Simulation summary

Task: estimate the GGA-PBEsol result for In3GaN3As [P3m1] (+2% biaxial strain in the (11-20) plane).
Answer: volume 17 Å^3/atom

Task: estimate the GGA-PBEsol result for Ru2Ir2Co [R3m] (under uniaxial strain of +1.5% in the [0001] direction).
Answer: volume 13 Å^3/atom

Task: estimate the SCAN result for ordered TaTe1.5Se0.5 [P3m1] (remark: doubtful: it includes the strain energy of another functional's geometry).
Answer: formation energy from the elements -0.4 eV/atom

Q: What does GGA-PBE give for Ti3TaSi4 [Pmmm]?
A: The formation energy from the elements is -0.5 eV/atom.

Task: estimate the GGA-PBEsol result for ordered Sn0.4Si0.6 [Imm2] ((100) biaxial strain, ε = -0.5%).
Answer: longest Si bond length in the first coordination shell 2.590 Å and perpendicular strain ε_⊥ along the (100) normal 0.302 %

Q: What does revPBE give for WTiO4 [Cmmm] ((010) biaxial strain, ε = -2%)?
A: The Fermi-level density of states is 0.600 states/eV per atom, the total energy per atom referenced to zero strain is 16.52 meV/atom and the mean in-plane normal stress in the tension-positive convention is -13.00 GPa.

Q: What does PW91 give for ordered NdAl0.5Ga0.5O3 [R-3]?
A: The magnetic moment is 0.6 Bohr magnetons per atom.

Q: What does GGA-PBEsol give for InGa2N3 [P63mc]?
A: The theoretical minimum direct band gap is 0.567 eV.

Q: What does r²SCAN give for BSnN2Cl [I-4m2]?
A: The volume is 13 Å^3/atom.

Task: estimate the SevenNet-l3i5 (machine-learned potential) result for LaYTa2O8 [P2] (+0.8% biaxial strain in the (001) plane).
Answer: volume 14 Å^3/atom

Q: What does PET-OMAD-S (machine-learned potential) give for Sc5N4P [C2/m] (-0.5% uniaxial strain along [010])?
A: The total energy per atom referenced to zero strain is 0.267 meV/atom and the uniaxial stress σ (positive in tension) is -1.296 GPa.

Task: estimate the GGA-PBE result for Pb5SnS4Se2 [C2/m] (-1.5% uniaxial strain along [010]).
Answer: total energy per atom referenced to zero strain 1.218 meV/atom and uniaxial stress σ (positive in tension) -0.908 GPa